Crystal; Space group; Case; Functional; Result
sodium tetrathioantimonate; I-43m, no. 217; (001) slab, 7.1 Å slab; r2SCAN meta-GGA; "mean nearest-neighbour distance 2.545 Å; distance between the top and bottom atomic planes of the slab 6.519 Å; minimum interatomic distance 2.332 Å"
InTeI; P2_1/c, no. 14; sheet, thickness of 2 layers; r2SCAN+D3(BJ); "mean nearest-neighbour distance 2.891 Å; thickness between the outermost atoms 10.84 Å; mean interlayer distance 7.029 Å"